Simulation summary

According to HSE06, BaCa(O₂)₂ [C2/m] has a computed smallest valence-to-conduction band separation at the same k-point of 4.11 eV, a computed band gap in the presence of spin-orbit coupling of 4.08 eV, a density of 4.64 g cm⁻³ and an E_compound − E_competing phases of 82 meV atom⁻¹.

At the r²SCAN+rVV10 level, KHf₂Se₄ [P2₁/m] shows a G of 21 GPa and a Young's modulus E of 53 GPa.

At the r²SCAN+rVV10 level, CsSc₄SiTe₄ [R3̄m] shows a net magnetic moment μ of 0.0 μB/atom.

According to r2SCAN, KMgMnAs₂ [I4̄m2] has a largest site-resolved magnetic moment of 4.01 Bohr magnetons, a saturation magnetisation μ_0M_s of 0.37 T, an abs((N_↑ − N_↓)/(N_↑ + N_↓)) at E_F of 100 % and a min(E_non-FM) − E_FM of 42 meV per magnetic atom.

According to r2SCAN, Y₄Zr₅W₂C₈ [C2/m] has a heat of formation of -0.6 eV per atom.

At the r2SCAN level, CaSi4O9 [P21/c] shows a net magnetic moment μ of 0.0 μB/atom.

According to r²SCAN+rVV10, BiCdO₂Cl(1 0 1) [P4mm] has a surface energy of 0.6 J m-2.

At the r2SCAN level, Mn₂Os₃Si(0001) [P6̄2m] shows a surface energy of 2.0 J m-2.

At the r²SCAN+rVV10 level, SrCaI₄(3 0 1) [P2₁2₁2₁] (remark: perhaps lowered by a distortion) shows a surface energy of 0.3 J m-2.

At the r2SCAN level, Ti2NbAl [I4/mmm] shows a G of 56 GPa and a Young's modulus E of 147 GPa.

According to HSE06, Sr₃SnO [P6₃/mmc] has a computed bandgap of 1.2 eV.

According to r2SCAN, Na₂LiSi₂B₆ [P3̄m1] has a heat of formation of -0.1 eV per atom.

At the r2SCAN level, ZrTiC [F4̄3m] shows a bulk elastic modulus of 134 GPa.

At the r2SCAN level, ScNi₃ [Cmcm] shows a density of 7.17 g cm⁻³, an E_compound − E_competing phases of 24 meV atom⁻¹, a cohesive energy of 4.87 eV per atom and a density of states at the Fermi level of 0.78 per eV per atom.

According to a fit to the RPA's screening (on r²SCAN's bands), BiAlO₃ [R3̄] has an inverse screening length μ of 1.28 Å⁻¹.

According to r²SCAN+rVV10, Ag₂HgSiTe₂Se₂ [C2] has a G of 12 GPa and a Young's modulus E of 32 GPa.

According to r²SCANh, Mg₃₁Ti₈SnN₃₂ [P1] has a computed bandgap of 1.9 eV.

According to r2SCAN, the neutral Cu vacancy (V(Cu)) in Cu₇Al [Fm3̄m] (Cu-rich) has an energy of formation of 1.0 eV.

According to r2SCAN, orthorhombic Y₂W₃O₁₂ has an electron self-trapping energy of 0.78 eV, a depth of the electron polaron state below the conduction band minimum of 2.16 eV and an energy level below the CBM of an electron self-trapped on W of 2.16 eV.

At the r²SCAN+rVV10 level, SrCaTeSe(213̄4) [R3m] shows a surface energy of 0.7 J m-2.

According to r²SCAN+rVV10, RbMgAs(0 0 1) [P4/nmm] has a semilocal ionization energy of 1.77 eV and an E_vac − E_CBM (semilocal DFT) of -0.15 eV.

According to HSE06, NaTiO(PO4) [P21/c] has a computed bandgap of 4.9 eV.

At the r2SCAN level, the (010) surface of Ti2ZnN [Cmcm] shows a surface energy of 1.8 J m-2.

According to r2SCAN, K₈Tl₃Nb₂O₆F₉ [I4/mmm] has an ε_elec from r2SCAN of 3.01.

At the r2SCAN level, PtCu₃N(3 1 0) [Pm3̄m] shows a surface energy of 1.6 J m-2.

According to r2SCAN, Rb₄Hf₂B₇N₇F₁₂ [P3] has a G of 27 GPa and a Young's modulus E of 68 GPa.

At the r2SCAN level, Li2GdHfNb20O32 [P1] shows a V/N of 13 Å³/atom.

According to r2SCAN, Ba₅In₃HfTa₃O₁₈ [P1̄] has a net magnetic moment μ of 0.0 μB/atom.

At the r2SCAN level, Mg₄Zn₃O₇(1 0 1̄) [C2/m] shows a surface energy of 1.2 J m-2.

At the HSE06 with spin-orbit coupling level, Li7BiS2 [Pnma] shows a minimum direct gap minus fundamental gap from HSE06 with spin-orbit coupling of 0.18 eV and a HSE06 band gap reduction due to spin-orbit coupling of 0.42 eV.

At the r²SCAN+rVV10, with faces that a learned potential relaxed and DFT didn't level, BaZrSn [P4/nmm] shows a nanoparticle formation energy ΔE_f at a size of 5 nm, using slab models relaxed only with a machine-learned interatomic potential of -0.356 eV per atom.

At the r2SCAN level, Y₅Sc₂S₈ [Immm] shows a V/N of 22 Å³/atom.